Simulation summary

Within HSE06 hybrid DFT, RbKHfO2(O2) in P21/c is found to have a computed energy band gap of 5.46 eV.
RbGa3O5 in P212121 was studied in HSE06 hybrid DFT, where its computed energy band gap equals 4.17 eV.